24R-SiC (+3.6% (0001) biaxial strain) was studied in LDA, where its mean in-plane stress, positive in tension equals 18.91 GPa.

CuZnCr$_4$O$_8$ (copper zinc chromium oxide) (space group I$\bar{4}$m2, #119) (+3.6% (100) biaxial strain) was studied in PBEsol (remark: doubtful), where its mean in-plane stress, positive in tension equals 9.147 GPa.

Within PBEsol, Ga$_8$In$_2$As$_5$Sb$_5$ (space group Cm, #8) (-1% (001) biaxial strain) is found to have a mean in-plane stress, positive in tension of -1.097 GPa.

Within LDA, intermetallic Ag$_6$InSn (space group P4/mmm, #123) (-1.5% (001) biaxial strain) is found to have a mean in-plane stress, positive in tension of -1.506 GPa.

Within r²SCAN, HfSiSe (space group P4/nmm, #129) (-1% (001) biaxial strain) is found to have a mean in-plane stress, positive in tension of 2.135 GPa.

ordered In$_{1.5}$Al$_{0.5}$O$_3$ (space group R3, #146) (+1.6% biaxial strain parallel to (0001), zero out-of-plane strain) was studied in LDA, where its mean in-plane stress, positive in tension equals 7.573 GPa.

Within PET-OMat-S (machine-learned potential), intermetallic W$_2$RhCo$_5$ (space group Amm2, #38) (+3% (100) biaxial strain) is found to have a mean in-plane stress, positive in tension of 13.59 GPa.

MgZn$_2$In$_2$O$_6$ (magnesium zinc indium oxide) (space group R3m, #160) (+2.4% (0001) biaxial strain) was studied in PBEsol, where its mean in-plane stress, positive in tension equals 5.967 GPa.

MoWSeTe$_3$ (space group P3m1, #156) (-3% (0001) biaxial strain) was studied in rev-vdW-DF2, where its mean in-plane stress, positive in tension equals -5.626 GPa.

Within PBEsol, W$_2$Si$_3$C$_5$ (space group I$\bar{4}$m2, #119) (-3% (001) biaxial strain) is found to have a mean in-plane stress, positive in tension of -11.54 GPa.

Within r²SCAN, BaSr2Nb3O9 (space group P4/mmm) (+0.8% biaxial strain in the (110) plane) is found to have a mean in-plane stress, positive in tension of 2.490 GPa.

Within r²SCAN, YSc$_2$N$_3$ (yttrium scandium nitride) (space group C2/m, #12) (+2% (100) biaxial strain) is found to have a mean in-plane stress, positive in tension of 8.406 GPa.

ScIn$_2$GaO$_6$ (scandium indium gallium oxide) (space group R3, #146) (+3% biaxial strain parallel to (10$\bar{1}$0), zero out-of-plane strain) was studied in PBEsol, where its mean in-plane stress, positive in tension equals 10.14 GPa.

Within PBEsol, cuprite (Cu$_2$O) (+2.4% (001) biaxial strain) (remark: doubtful) is found to have a mean in-plane stress, positive in tension of 1.197 GPa.

HfSeS (space group P-3m1) (-4.5% biaxial strain in the (0001) plane) was studied in PBE+D3(BJ), where its mean in-plane stress, positive in tension equals -7.693 GPa.

HfSnSiO$_6$ (space group P2, #3) (+2% biaxial strain parallel to (001), zero out-of-plane strain) was studied in PBE, where its mean in-plane stress, positive in tension equals 3.187 GPa.

In$_5$AlN$_6$ (indium aluminum nitride) (space group R3, #146) (-3.6% (0001) biaxial strain) was studied in PBE, where its mean in-plane stress, positive in tension equals -10.54 GPa.

SbGaSe$_2$Te (space group C2/m, #12) (+3% (100) biaxial strain) was studied in r2SCAN+D3(BJ), where its mean in-plane stress, positive in tension equals 2.503 GPa.

TaWCo6 (space group P-6m2) (-3.6% biaxial strain in the (11-20) plane) was studied in PBEsol (remark: doubtful), where its mean in-plane stress, positive in tension equals -20.16 GPa.

ordered Ge$_{0.5}$Si$_{0.5}$O$_2$ (space group Cc, #9) (-2.4% (001) biaxial strain) was studied in rigid-ion Morse (force field) (remark: doubtful: it relaxed to a cell whose proportions differ from the given one's by over 8%), where its mean in-plane stress, positive in tension equals -2.019 GPa.

Within PBEsol, Si$_3$As$_4$ (space group P31c, #159) (-3.6% biaxial strain parallel to (0001), zero out-of-plane strain) is found to have a mean in-plane stress, positive in tension of -4.148 GPa.

Within PBE, CoCuSi$_2$ (cobalt copper silicide) (space group Pmn2$_1$, #31) (-2.25% (100) biaxial strain) (remark: doubtful) is found to have a mean in-plane stress, positive in tension of -3.276 GPa.

Ge$_2$N$_2$O (space group Cmc2$_1$, #36) (+3% (001) biaxial strain) was studied in PBE, where its mean in-plane stress, positive in tension equals 5.988 GPa.

SnCsBrI$_2$ perovskite (space group P4/mmm, #123) (-1.5% (001) biaxial strain) was studied in r²SCAN, where its mean in-plane stress, positive in tension equals -0.765 GPa.